[LDA] cobalt distannide(100) surface [I4/mcm, #140], 9.4 Å thick: workfunction = 4.50 eV
[PBEsol] GaPd₂La(101̄0) surface [P6₃/mmc, #194], 11.4 Å thick: workfunction = 3.44 eV
[HSE06] Mn₅WTa₄(101) surface [P4/mmm, #123], 11.8 Å thick: workfunction = 3.93 eV
[PBEsol] Sn₂Pd₄Ca(101) surface [I4/mcm, #140], 5.8 Å thick: workfunction = 4.17 eV